DFT results

According to r²SCAN+rVV10, C18H34N4O6 (space group P-1) has a formation energy of -0.38 eV per atom.
According to hybrid DFT (HSE06), orthorhombic Ag2GeTe2S (space group Cmc21, No. 36) has a calculated band gap of 0.68 eV.
At the r²SCAN+rVV10 level, rhombohedral SnGe6Se8 (space group R-3, No. 148) shows a hole mass (in the ab plane) of 2.1 m_e and a hole mass (along c) of 0.94 m_e.
According to DFT (r2SCAN), tetragonal FeCu2 (space group I4/mmm, No. 139) has an interband ε2 (0.5 eV) of 66, an interband ε2 (0.75 eV) of 30, an interband ε2 (1 eV) of 17, an interband ε2 (1.25 eV) of 9.8, an interband ε2 (1.5 eV) of 7.8 and an interband ε2 (2 eV) of 10.
According to r²SCAN+rVV10 shifted to the HSE06 gap, tetragonal LiGa3I4 (space group I4/mmm, No. 139) has a refractive index at 589 nm (across c) of 3.23 and a refractive index at 589 nm (along c) of 3.12.
According to DFT (r2SCAN), Na2MgCl4 (space group Pbam) has a gap slope with pressure of 124 meV/GPa, a calculated gap slope with log volume of -3.70 eV, a calculated least direct gap slope with log volume of -3.76 eV and a hydrostatic bulk modulus of 29.9 GPa.
At the DFT (r2SCAN) level, monoclinic CaHf(AsO4)2 (space group C2/m, No. 12) shows an electrons per atom (filled shells, Hf 5d) of 1.6, a band centre from the valence band top (filled shells, Hf 5d) of -3.88 eV, an electrons per atom (filled shells, As 4s) of 0.5, a band centre from the valence band top (filled shells, As 4s) of -8.52 eV, an electrons per atom (filled shells, As 4p) of 1.2 and a band centre from the valence band top (filled shells, As 4p) of -4.84 eV.
At the DFT (r2SCAN) level, pyrite-type PdN2 shows an interband ε2 (0.5 eV) of 158, an interband ε2 (0.75 eV) of 102, an interband ε2 (1 eV) of 64, an interband ε2 (1.25 eV) of 34, an interband ε2 (1.5 eV) of 16 and an interband ε2 (2 eV) of 10.